Calculated properties

Formula  Space group  System  Theory  Remark  Surface energy σ [J m⁻²]  measured
AlBNP  Cm  (010) surface, 4.6 Å film  PBE+D3(BJ)  doubtful: it includes the strain energy of another functional's geometry  1.28  -
ordered Ge₀.₅Si₀.₅O₂ (001)  C2  19.0 Å thick film  GGA-PBEsol  -  1.27  -
CuNi₃Sn₂ (001)  Immm  6.4 Å thick film  GGA-PBEsol  doubtful: it includes the strain energy of another functional's geometry  1.18  -
TeSe (100)  C2  11.1 Å thick film  MS2  doubtful: it includes the strain energy of another functional's geometry  0.52  -
zinc-blende ZnS (110)  -  5.7 Å thick film  MACE-MPA-0 (machine-learned potential)  -  0.48  -
RuIrO₄ (010)  Cmmm  12.6 Å thick film  GGA-PBEsol  -  1.51  -
MnP-type palladium monogermanide (010)  Pnma  5.3 Å thick film  r2SCAN+rVV10  doubtful: it includes the strain energy of another functional's geometry  1.39  -
lithium gallate (100)  Pna2₁  5.4 Å thick film  PW91  doubtful: it includes the strain energy of another functional's geometry  1.09  -
Al₂GaB₃N₃P₃ (10-10)  P31m  4.8 Å thick film  CHGNet 0.3.0 (machine-learned potential)  -  0.59  -
FeNi₂ (001)  I4/mmm  5.3 Å thick film  MEAM (force field)  -  2.12  -
EuGe2-type barium disilicide (11-20)  -  4.0 Å thick film  RPBE+D3  doubtful: it includes the strain energy of another functional's geometry  0.64  -
Heusler TiFe₂Sn (110)  -  6.3 Å thick film  SevenNet-l3i5 (machine-learned potential)  -  1.29  -
In₂NSb (11-20)  R3m  7.8 Å thick film  PBEsol+D3(BJ)  doubtful: it includes the strain energy of another functional's geometry  0.55  -
KFe2As2  I4/mmm  (101) surface, 7.1 Å film  GGA-PBE  doubtful: it includes the strain energy of another functional's geometry  0.84  -
ordered PbS₀.₅Se₀.₅ (11-20)  R-3m  8.6 Å thick film  GGA-PBEsol  doubtful: it includes the strain energy of another functional's geometry  0.45  -
Cd₂ZnSeTe₂ (010)  Imm2  4.4 Å thick film  GGA-PBEsol  -  0.27  -
PdNiGe₂ (010)  P2₁/m  5.3 Å thick film  GGA-PBEsol  -  1.45  -
L10 MnGa  P4/mmm  (110) surface, 11.3 Å film  PW91  doubtful: it includes the strain energy of another functional's geometry  1.27  -
Rh₃Co₂Al₅ (100)  C2/m  12.0 Å thick film  GGA-PBE  -  2.21  -
InGaS₃ (11-20)  R3c  6.4 Å thick film  GGA-PBE  doubtful: it includes the strain energy of another functional's geometry  0.27  -
MgZnO2  I41/amd  (001) surface, 10.6 Å film  DFT-LDA  doubtful: it includes the strain energy of another functional's geometry  1.25  -
KBiS2  R-3m  (11-20) surface, 10.4 Å film  r2SCAN+SOC  doubtful: it includes the strain energy of another functional's geometry  0.45  -
fluorite-type AuIn₂ (110)  -  4.6 Å thick film  DFT-LDA  doubtful: it includes the strain energy of another functional's geometry  0.90  -
AuCuSn₈ (100)  C222  12.9 Å thick film  GGA-PBEsol  -  0.68  -
TiPdSi (110)  F-43m  10.3 Å thick film  GGA-PBE  doubtful: it includes the strain energy of another functional's geometry  1.99  -
fcc nickel (111)  -  7.9 Å thick film  MEAM (force field)  -  1.60  Ni (Fm-3m): mean surface energy 1.82 J/m²
Cd2SSe  P3m1  (11-20) surface, 4.2 Å film  PET-MAD-S 1.6 (machine-learned potential)  -  0.32  -
TaSi₃C₄ (11-20)  P3m1  6.3 Å thick film  SevenNet-0 (machine-learned potential)  -  2.34  -
rutile titanium dioxide (110)  -  16.2 Å thick film  GGA-PBE  doubtful: it includes the strain energy of another functional's geometry  0.52  TiO2 (rutile, P42/mnm): mean surface energy 2.2 J/m² (anhydrous surface)
ilmenite sodium niobate (10-11)  -  17.9 Å thick film  SevenNet-l3i5 (machine-learned potential)  -  0.62  -
MgNi₂O₃ (10-10)  P-3m1  7.7 Å thick film  GGA-PBEsol  doubtful  1.64  -
TiNiAl₄ (010)  Amm2  7.8 Å thick film  DFT-LDA  doubtful: it includes the strain energy of another functional's geometry  1.82  -